Simulation summary

A substitutional calcium impurity at the ytterbium site (Ca(Yb)) (9-fold site) in Yb5Ag3 (space group Fmmm, no. 69) (1-in-20 replacement) was studied in HSE (remark: doubtful: it includes the strain energy of another functional's geometry), where its ΔE_sub equals -0.14 eV.

Within PBEsol+D3(BJ), a substitutional bromine impurity at the tellurium site (Br(Te)) (site 3 of 3) in MgZn2Te3 (space group Cc, no. 9) (1-in-18 replacement) (remark: doubtful: it includes the strain energy of another functional's geometry) is found to have a ΔE_sub of 0.71 eV.

A substitutional molybdenum impurity at the phosphorus site (Mo(P)) in monazite-type BiPO4 (space group P21/c, no. 14) (1-in-4 replacement) was studied in r²SCAN, where its ΔE_sub equals 2.66 eV.

Within PBEsol+D3, a substitutional antimony impurity at the tellurium site (Sb(Te)) (site 2 of 4) in HgZn5Te6 (space group R3, no. 146) (1-in-12 replacement) is found to have a ΔE_sub of 1.43 eV.

Within r²SCAN+SOC, a substitutional carbon impurity at the phosphorus site (C(P)) in Al2PBi (space group I-42d, no. 122) (1-in-8 replacement) is found to have a ΔE_sub of 1.98 eV.

K substituting for Ba in BaW2O6 (space group C2/m) (1 in 4) was studied in HSE (remark: doubtful: it includes the strain energy of another functional's geometry), where its ΔE_sub equals 3.76 eV.

Within PET-OMat-S (machine-learned potential), a substitutional lead impurity at the silver site (Pb(Ag)) (next to 10 Ag and 2 Sn) in Ag8Sn (space group I4/mmm, no. 139) (1-in-24 replacement) is found to have a ΔE_sub of 0.50 eV.

A substitutional cobalt impurity at the tantalum site (Co(Ta)) in TaTe4 (space group C2/c, no. 15) (1-in-6 replacement) was studied in TM (remark: doubtful: it includes the strain energy of another functional's geometry), where its ΔE_sub equals 2.14 eV.